1. Mg5Se2STe2 (Cm): PET-MAD-S 1.6 (machine-learned potential) polycrystalline shear modulus in the Voigt-Reuss-Hill approximation 16.44 GPa, Hill Young's modulus E$_H$ 43.82 GPa, maximum zone-centre phonon frequency ω$_{max}$ of the modelled cell 346.5 cm-1, formation energy referenced to the Imm2 phases of Mg$_5$Se$_3$Te$_2$ and Mg$_5$S$_3$Te$_2$ 1.526 meV/atom, Poisson's ratio (Hill) 0.333, v$_L$ (polycrystal) 4.435 km s⁻¹
2. Ta$_2$CSi (Pmn2$_1$, orthorhombic): MACE-MPA-0 (machine-learned potential) polycrystalline shear modulus in the Voigt-Reuss-Hill approximation 88.34 GPa, Hill Young's modulus E$_H$ 231.6 GPa, Poisson's ratio (Hill) 0.310, v$_L$ (polycrystal) 5.214 km s⁻¹, transverse acoustic velocity v$_T$ in polycrystalline form 2.733 km s⁻¹, Debye temperature from elastic constants 376.6 K
3. Sc$_2$YAlO$_6$ (scandium yttrium aluminum oxide) (R-3, rhombohedral): PBEsol polycrystalline shear modulus in the Voigt-Reuss-Hill approximation 83.61 GPa, Hill Young's modulus E$_H$ 212.9 GPa, single-crystal elastic constant C11 349.6 GPa, single-crystal elastic constant C12 131.0 GPa, single-crystal elastic constant C13 66.28 GPa
4. Al$_4$HgSb$_4$S (R3m, rhombohedral): PET-OMat-S (machine-learned potential) polycrystalline shear modulus in the Voigt-Reuss-Hill approximation 24.81 GPa, Hill Young's modulus E$_H$ 63.37 GPa, single-crystal elastic constant C11 83.55 GPa, single-crystal elastic constant C12 29.50 GPa, single-crystal elastic constant C13 26.55 GPa, single-crystal elastic constant C33 94.86 GPa
5. ordered Sc$_{0.5}$Ga$_{0.5}$N (P4/nmm, tetragonal): PBEsol polycrystalline shear modulus in the Voigt-Reuss-Hill approximation 138.9 GPa, Hill Young's modulus E$_H$ 341.8 GPa, single-crystal elastic constant C11 392.8 GPa, single-crystal elastic constant C12 59.16 GPa, single-crystal elastic constant C13 158.1 GPa
6. rhombohedral BiAlO3 (R3c): r2SCAN polycrystalline shear modulus in the Voigt-Reuss-Hill approximation 77.49 GPa, Hill Young's modulus E$_H$ 196.2 GPa, single-crystal elastic constant C11 318.3 GPa, single-crystal elastic constant C12 115.7 GPa, single-crystal elastic constant C13 41.90 GPa, single-crystal elastic constant C33 247.5 GPa
7. Sc$_2$Ti$_3$N$_4$ (scandium titanium nitride) (P-3m1, trigonal): PET-OMAD-S (machine-learned potential) (remark: doubtful: the cell is unstable against strain in DFT) polycrystalline shear modulus in the Voigt-Reuss-Hill approximation 118.0 GPa, Hill Young's modulus E$_H$ 294.8 GPa, single-crystal elastic constant C11 389.7 GPa, single-crystal elastic constant C12 87.16 GPa, single-crystal elastic constant C13 111.5 GPa, single-crystal elastic constant C33 365.3 GPa
8. ordered InP$_{0.25}$As$_{0.5}$Sb$_{0.25}$ (P-42m, tetragonal): PET-OMAD-S (machine-learned potential) polycrystalline shear modulus in the Voigt-Reuss-Hill approximation 24.32 GPa, Hill Young's modulus E$_H$ 63.16 GPa, single-crystal elastic constant C11 74.25 GPa, single-crystal elastic constant C12 41.54 GPa, single-crystal elastic constant C13 41.73 GPa, single-crystal elastic constant C33 71.83 GPa
9. zinc germanium dinitride (I-42d, tetragonal): PET-OMat-S (machine-learned potential) polycrystalline shear modulus in the Voigt-Reuss-Hill approximation 94.86 GPa, Hill Young's modulus E$_H$ 237.2 GPa, single-crystal elastic constant C11 238.6 GPa, single-crystal elastic constant C12 112.0 GPa, single-crystal elastic constant C13 123.2 GPa, single-crystal elastic constant C33 229.3 GPa
10. Ba$_2$ZrSnO$_6$ (barium zirconium tin oxide) (P4/mmm, tetragonal): PBEsol polycrystalline shear modulus in the Voigt-Reuss-Hill approximation 96.78 GPa, Hill Young's modulus E$_H$ 241.1 GPa, single-crystal elastic constant C11 302.5 GPa, single-crystal elastic constant C12 82.68 GPa, single-crystal elastic constant C13 85.39 GPa
11. NbTiVSi$_6$ (niobium titanium vanadium silicide) (Fmm2, orthorhombic): PET-OMAD-S (machine-learned potential) polycrystalline shear modulus in the Voigt-Reuss-Hill approximation 72.68 GPa, Hill Young's modulus E$_H$ 188.3 GPa, Poisson's ratio (Hill) 0.295, v$_L$ (polycrystal) 7.172 km s⁻¹, transverse acoustic velocity v$_T$ in polycrystalline form 3.865 km s⁻¹, Debye temperature from elastic constants 537.3 K
12. ordered NaAl$_{0.5}$In$_{0.5}$H$_4$ (Amm2, orthorhombic): PBEsol polycrystalline shear modulus in the Voigt-Reuss-Hill approximation 6.69 GPa, Hill Young's modulus E$_H$ 17.36 GPa, maximum zone-centre phonon frequency ω$_{max}$ of the modelled cell 1766 cm-1, formation energy referenced to the Cmcm phases of NaInH$_4$ and NaAlH$_4$ 2.089 meV/atom, Poisson's ratio (Hill) 0.297, v$_L$ (polycrystal) 3.425 km s⁻¹
13. ordered Sn$_{0.6}$Ge$_{0.4}$Se$_2$ (P-3m1, trigonal): r2SCAN+rVV10 (remark: doubtful: it relaxed to a cell whose proportions differ from the given one's by over 8%) polycrystalline shear modulus in the Voigt-Reuss-Hill approximation 19.51 GPa, Hill Young's modulus E$_H$ 49.21 GPa, single-crystal elastic constant C11 115.1 GPa, single-crystal elastic constant C12 34.60 GPa, single-crystal elastic constant C13 14.29 GPa
14. ordered Cd$_{0.5}$Zn$_{0.5}$S$_{0.25}$Se$_{0.75}$ (Amm2, orthorhombic): Stillinger-Weber (force field) polycrystalline shear modulus in the Voigt-Reuss-Hill approximation 32.43 GPa, Hill Young's modulus E$_H$ 83.34 GPa, maximum zone-centre phonon frequency ω$_{max}$ of the modelled cell 413.2 cm-1, Poisson's ratio (Hill) 0.285, v$_L$ (polycrystal) 4.503 km s⁻¹, transverse acoustic velocity v$_T$ in polycrystalline form 2.470 km s⁻¹
15. Hf$_2$TiMoN$_4$ (hafnium titanium molybdenum nitride) (P2/m, monoclinic): MACE-MPA-0 (machine-learned potential) polycrystalline shear modulus in the Voigt-Reuss-Hill approximation 110.1 GPa, Hill Young's modulus E$_H$ 287.5 GPa, Poisson's ratio (Hill) 0.305, v$_L$ (polycrystal) 6.082 km s⁻¹, transverse acoustic velocity v$_T$ in polycrystalline form 3.219 km s⁻¹, Debye temperature from elastic constants 483.5 K
16. PdIn2 (P4/mmm): SevenNet-l3i5 (machine-learned potential) polycrystalline shear modulus in the Voigt-Reuss-Hill approximation 8.99 GPa, Hill Young's modulus E$_H$ 25.75 GPa, single-crystal elastic constant C11 76.96 GPa, single-crystal elastic constant C12 50.40 GPa, single-crystal elastic constant C13 52.48 GPa, single-crystal elastic constant C33 111.0 GPa